Computed values

[r2SCAN] Pd6Cu5Se (Immm): average QTAIM charge of Pd = -0.19 e, average QTAIM charge of Cu = 0.25 e, average QTAIM charge of Se = -0.11 e
[r2SCAN] ordered ScMg0.25Zn0.75 (R-3m): average QTAIM charge of Sc = 1.36 e, average QTAIM charge of Mg = 1.01 e, average QTAIM charge of Zn = -2.14 e
[r2SCAN] La4Mg3Rh2 (P2/m): average QTAIM charge of La = 1.01 e, average QTAIM charge of Mg = 0.01 e, average QTAIM charge of Rh = -2.04 e
[r2SCAN] TiCoGe2 (Pbam): average QTAIM charge of Ti = 1.33 e, average QTAIM charge of Co = -0.32 e, average QTAIM charge of Ge = -0.50 e
[r2SCAN] dhcp Al: average QTAIM charge of Al = 0.00 e
[r2SCAN] MoGa3 (C2/m): average QTAIM charge of Mo = 0.09 e, average QTAIM charge of Ga = -0.03 e
[r2SCAN] SmCoAsO (P4/nmm): average QTAIM charge of Sm = 2.05 e, average QTAIM charge of Co = 0.05 e, average QTAIM charge of As = -0.73 e, average QTAIM charge of O = -1.38 e
[r2SCAN] MnNiRhPt (Pmmm): average QTAIM charge of Mn = 0.96 e, average QTAIM charge of Ni = 0.20 e, average QTAIM charge of Rh = -0.34 e, average QTAIM charge of Pt = -0.81 e
[r²SCAN+rVV10] ordered CdTe0.2S0.8 (I-4m2): average QTAIM charge of Cd = 0.87 e, average QTAIM charge of Te = -0.61 e, average QTAIM charge of S = -0.93 e
[r2SCAN] GdZn (Pm-3m): average QTAIM charge of Gd = 1.19 e, average QTAIM charge of Zn = -1.19 e
[r2SCAN] Ca3Ag4Sn7 (C2/m): average QTAIM charge of Ca = 1.41 e, average QTAIM charge of Ag = -0.55 e, average QTAIM charge of Sn = -0.29 e
[r2SCAN] Tm2Ru3Ge5 (Ibam): average QTAIM charge of Tm = 1.68 e, average QTAIM charge of Ru = -0.77 e, average QTAIM charge of Ge = -0.21 e
[r2SCAN] BaSb2Xe5F22 (Fmmm): average QTAIM charge of Ba = 1.82 e, average QTAIM charge of Sb = 3.41 e, average QTAIM charge of Xe = 1.26 e, average QTAIM charge of F = -0.68 e
[r2SCAN] Ba2Pt3AuGa4 (P-4m2): average QTAIM charge of Ba = 1.31 e, average QTAIM charge of Pt = -1.21 e, average QTAIM charge of Au = -0.79 e, average QTAIM charge of Ga = 0.45 e
[r2SCAN] CuAu3Zn6 (P21/m): average QTAIM charge of Cu = -0.05 e, average QTAIM charge of Au = -0.73 e, average QTAIM charge of Zn = 0.37 e
[r2SCAN] YMn2GeN (Cmcm): average QTAIM charge of Y = 1.86 e, average QTAIM charge of Mn = 0.57 e, average QTAIM charge of Ge = -1.24 e, average QTAIM charge of N = -1.76 e
[r2SCAN] Ca2Ir3ZnGa4 (P-4m2): average QTAIM charge of Ca = 1.43 e, average QTAIM charge of Ir = -1.43 e, average QTAIM charge of Zn = 0.13 e, average QTAIM charge of Ga = 0.32 e
[r²SCAN+rVV10] K2Cr2TiTe6 (C2/m): average QTAIM charge of K = 0.79 e, average QTAIM charge of Cr = 1.04 e, average QTAIM charge of Ti = 1.57 e, average QTAIM charge of Te = -0.87 e
[r²SCAN+rVV10] Li3Y3ZrTe8 (R-3m): average QTAIM charge of Li = 0.90 e, average QTAIM charge of Y = 1.85 e, average QTAIM charge of Zr = 1.86 e, average QTAIM charge of Te = -1.27 e
[r2SCAN] BaGaON (Pca21): average QTAIM charge of Ba = 1.50 e, average QTAIM charge of Ga = 1.64 e, average QTAIM charge of O = -1.44 e, average QTAIM charge of N = -1.70 e
[r2SCAN] GaTiTaO6 (P42nm): average QTAIM charge of Ga = 2.06 e, average QTAIM charge of Ti = 2.39 e, average QTAIM charge of Ta = 3.06 e, average QTAIM charge of O = -1.25 e
[r²SCAN+rVV10] Ba2SiTe4 (Pnma): average QTAIM charge of Ba = 1.45 e, average QTAIM charge of Si = 1.05 e, average QTAIM charge of Te = -0.99 e
[r2SCAN] AgPdSnS4 (Imma): average QTAIM charge of Ag = 0.45 e, average QTAIM charge of Pd = 0.56 e, average QTAIM charge of Sn = 1.66 e, average QTAIM charge of S = -0.67 e
[r2SCAN] RbHoO2 (R-3m): average QTAIM charge of Rb = 0.81 e, average QTAIM charge of Ho = 2.12 e, average QTAIM charge of O = -1.47 e